Simulation summary

Pt3Zn2 (space group P4/mmm) was studied in DFT-r2SCAN, where its energy of formation equals -0.5 eV per atom.
rhombohedral Au<sub>3</sub>SnBi<sub>3</sub> (space group R-3) was studied in r2SCAN+rVV10, where its colour CIELAB (L*) equals 86, its colour CIELAB (a*) equals -1, its colour CIELAB (b*) equals 3 and its colour CIELAB (C*) equals 3.
Within DFT-r2SCAN, tetragonal Mn<sub>2</sub>Co<sub>2</sub>Ni<sub>2</sub>InAl (space group P-4m2) is found to have a nearest neighbours (Mn–Co) of 2.49 Å, a nearest neighbours (Mn–Ni) of 2.49 Å, a nearest neighbours (Ni–Al) of 2.49 Å and a nearest neighbours (Co–In) of 2.60 Å.
rhombohedral Np<sub>2</sub>Ir<sub>3</sub>Zn (space group R-3m) was studied in DFT-r2SCAN, where its unscreened plasma energy of free electrons equals 3.19 eV, its least unscreened plasma energy over polarisations equals 3.03 eV, its lowest plasmon equals 14.91 eV, its plasmonic quality −ε1/ε2 at 633 nm equals 0.05, its sunlight absorbed by an opaque piece equals 39 % and its daylight through a 10 nm film equals 18 %.
Within DFT-r2SCAN, cubic MnNiRhZn (space group F-43m) is found to have an absorption of a small sphere in water (400 to 700 nm) of 16 μm²/μm³ and an absorption of a small sphere in water (700 to 1350 nm) of 4.7 μm²/μm³.
Hf3Ti3NiSb2 (space group P-62m) was studied in DFT-r2SCAN, where its volume equals 19 Å³ per atom.
LaNi2Al (space group Pmma) was studied in DFT-r2SCAN, where its nearest neighbours (Ni–Al) equals 2.41 Å and its nearest neighbours (La–Ni) equals 2.80 Å.
rhombohedral Ba<sub>4</sub>Ru<sub>2</sub>WO<sub>12</sub> (space group R3m) was studied in DFT-r2SCAN, where its shear modulus equals 60.5 GPa, its Young's modulus equals 154 GPa, its Poisson ratio equals 0.27, its density equals 7.12 g/cm³, its hydrostatic bulk modulus equals 113 GPa and its universal anisotropy index equals 0.46.
Within r2SCAN+rVV10, tetragonal C<sub>9</sub>H<sub>20</sub>Br<sub>5</sub>N (space group I-4) is found to have an electron density of states mass of 0.93 m_e, an effective density of conduction states at 300 K of 2.3e+19 per cm³, a distance to the next conduction band of 2.24 eV, a hole mass of 3.0 m_e, a hole density of states mass of 7.5 m_e and an effective density of valence states at 300 K of 5.1e+20 per cm³.
orthorhombic YTi<sub>3</sub>Bi<sub>4</sub> (space group Fmmm) was studied in DFT-r2SCAN, where its colour CIELAB (L*) equals 77, its colour CIELAB (a*) equals 2, its colour CIELAB (b*) equals 4 and its colour CIELAB (C*) equals 4.
Within DFT-r2SCAN, La2PtGa7 (space group P-4m2) is found to have a width of hyperbolic range of 0.00 eV and a mean interband ε2 from 800 to 2500 nm of 47.
Within DFT-r2SCAN, tetragonal Ca<sub>2</sub>Cu<sub>4</sub>Ga<sub>3</sub>Ge (space group P-4m2) is found to have an electrons per atom (filled shells, Ge 4s) of 1.5, a band centre from the Fermi level (filled shells, Ge 4s) of -8.58 eV, an electrons per atom (filled shells, Ge 4p) of 3.3 and a band centre from the Fermi level (filled shells, Ge 4p) of -3.21 eV.
Within r2SCAN+rVV10, monoclinic C<sub>11</sub>H<sub>12</sub>O<sub>2</sub>S<sub>2</sub> (space group P2<sub>1</sub>) is found to have a volume of 10 Å³ per atom.
Within DFT-r2SCAN, tetragonal ScMg<sub>7</sub> (space group I4/mmm) is found to have an elastic constant (C11) of 48.3 GPa, an elastic constant (C12) of 44.5 GPa, an elastic constant (C13) of 35.6 GPa, an elastic constant (C33) of 53.2 GPa, an elastic constant (C44) of 43.9 GPa and an elastic constant (C66) of 41.2 GPa.
triclinic C<sub>20</sub>H<sub>24</sub>N<sub>2</sub> (space group P-1) was studied in r2SCAN+rVV10, where its electron mass (at 9° from [01−1]) equals 14 m_e and its electron mass (at 14° from a) equals 47 m_e.
CH4FMgNa3O7P2 (space group P21/m) was studied in r2SCAN+rVV10, where its energy above hull equals 49 meV/atom, its cohesive energy equals 4.64 eV/atom and its density equals 2.53 g/cm³.
trigonal SrCaNiF<sub>6</sub> (space group P-31c) was studied in r2SCAN+U, where its quadrupole coupling size (Ca) equals 2.38 MHz, its highest NQR line (Ca) equals 0.511 MHz, its field gradient Vzz (Ni) equals 0.057 ×10²¹ V/m², its field gradient's asymmetry (Ni) equals 0.00, its quadrupole coupling size (Ni) equals 0.223 MHz and its highest NQR line (Ni) equals 0.111 MHz.
CsKAs2 (space group Amm2) was studied in r2SCAN+rVV10, where its energy of formation equals -0.5 eV per atom.
Within DFT-r2SCAN, monoclinic BaBi<sub>2</sub>F<sub>8</sub> (space group C2/m) (remark: elastically unstable) is found to have an elastic constant (C44) of 13.3 GPa, an elastic constant (C55) of 30.2 GPa, an elastic constant (C66) of -1.1 GPa, an elastic constant (C15) of 0.2 GPa, an elastic constant (C25) of -5.9 GPa and an elastic constant (C35) of -13.3 GPa.
tetragonal Li<sub>2</sub>AgSbSe<sub>4</sub> (space group I-4) was studied in DFT-HSE06, where its theoretical band gap equals 1.8 eV.
Within DFT-r2SCAN, orthorhombic RbGd<sub>2</sub>CuSeS<sub>3</sub> (space group Cmcm) is found to have an electron mass (along a) of 0.40 m_e, an electron mass (along b) of 1.3 m_e and an electron mass (along c) of 4.3 m_e.
Within DFT-HSE06, tetragonal Fr<sub>2</sub>NbBr<sub>5</sub>Cl (space group I4mm) is found to have a sizes of the largest moments within atomic spheres (Nb) of 0.63 μB.
Within DFT-r2SCAN, Ti5Ge2Sb2 (space group Cmce) is found to have a states at the Fermi level of 0.56 per eV per atom.
rhombohedral Sc<sub>6</sub>CrO<sub>12</sub> (space group R-3) was studied in DFT-r2SCAN, where its electrons per atom (filled shells, Sc 3d) equals 1.2, its band centre from the valence band top (filled shells, Sc 3d) equals -2.50 eV, its electrons per atom (filled shells, Cr 3d) equals 3.8, its band centre from the valence band top (filled shells, Cr 3d) equals -4.12 eV, its electrons per atom (filled shells, O 2p) equals 4.9 and its band centre from the valence band top (filled shells, O 2p) equals -2.07 eV.
Within r2SCAN+SOC, cubic Au<sub>3</sub>NbTe<sub>4</sub> (space group P-43m) is found to have a valence split off energy of 0.25 eV, a valence spin splitting of 2 meV and a conduction spin splitting of 0.00 meV.
hexagonal LaNi<sub>3</sub>Zn<sub>2</sub> (space group P6/mmm) was studied in DFT-r2SCAN, where its electrons per atom (filled shells, Zn 3d) equals 9.9 and its band centre from the Fermi level (filled shells, Zn 3d) equals -7.51 eV.
Within r2SCAN+rVV10, K2Ag2PaSe4 (space group C2/m) is found to have an electron density of states mass of 5.1 m_e, an effective density of conduction states at 300 K of 2.8e+20 per cm³, a distance to the next conduction band of its spin of 0.12 eV, a hole density of states mass of 20 m_e, an effective density of valence states at 300 K of 2.3e+21 per cm³ and a distance to the next valence band of its spin of 0.79 eV.
tetragonal CaCoGa<sub>6</sub> (space group P4/mmm) was studied in DFT-r2SCAN, where its energy of formation equals -0.3 eV per atom.
tetragonal Sn<sub>4</sub>SbTe<sub>5</sub> (space group I4/m) was studied in r2SCAN+rVV10, where its energy of formation equals -0.2 eV per atom.
Within DFT-r2SCAN, monoclinic La<sub>3</sub>Ni<sub>2</sub>In<sub>3</sub> (space group C2/m) is found to have a nearest neighbours (La–Ni) of 2.64 Å, a nearest neighbours (Ni–In) of 2.64 Å and a nearest neighbours (La–In) of 3.32 Å.
Within DFT-r2SCAN, orthorhombic Fe<sub>5</sub>Pd<sub>6</sub>Pt (space group Immm) is found to have a mean Bader basin volume (Fe) of 10.9 Å³, a mean Bader basin volume (Pd) of 15.9 Å³ and a mean Bader basin volume (Pt) of 17.9 Å³.
Within r2SCAN+U, triclinic Li<sub>3</sub>Nb<sub>4</sub>VO<sub>12</sub> (space group P1) is found to have a states at the Fermi level of 0.21 per eV per atom.